{"formula": "Cr3Ge4VZr4", "sg": "C2/m", "xc": "r2SCAN+rVV10", "remark": "doubtful", "theoretical band gap [eV]": 0.0}
{"formula": "CoMg2Sn", "sg": "P63/mmc", "xc": "r2SCAN", "lattice constant a [Å]": 4.391, "lattice constant c [Å]": 8.658, "density [g/cm³]": 5.197, "mean distance to the nearest neighbour [Å]": 2.682, "shortest distance from Co to its first shell of neighbours [Å]": 2.535, "longest distance from Co to its first shell of neighbours [Å]": 2.946}
{"formula": "In2PAs", "sg": "R-3m", "xc": "N12-SX", "theoretical smallest direct gap [eV]": 0.952}
{"formula": "Al2Ga2N3P", "sg": "Cmm2", "case": "(001)-plane biaxial strain: +1.5%", "xc": "r2SCAN", "volume [Å³ per atom]": 13}
{"formula": "ordered Sc0.75Al0.25N", "sg": "C2/m", "case": "(001)-plane biaxial strain: +0.75%", "xc": "vdW-DF2", "theoretical smallest direct gap [eV]": 1.421}
{"formula": "black P", "sg": "Cmce", "case": "[100], [001] shear strain component = +4.5%", "xc": "HSE06+D3(BJ)", "lowest optical phonon at the zone centre (negative if imaginary) [cm⁻¹]": 66.14}
{"formula": "AsB4N2P", "sg": "P3m1", "xc": "PBEsol", "density of states within about 0.2 eV of the Fermi level [states/eV per atom]": 0.087, "shear modulus (Hill average) [GPa]": 147.4, "Young's modulus (Hill average) [GPa]": 356.5, "elastic constant C11 [GPa]": 365.1, "elastic constant C12 [GPa]": 119.2, "elastic constant C13 [GPa]": 70.43}
{"formula": "W2TiMoTe8", "sg": "P-6m2", "case": "-0.75% uniaxial strain along [11-20]", "xc": "r2SCAN+rVV10", "remark": "without LO-TO splitting", "highest zone-center phonon frequency [cm⁻¹]": 298}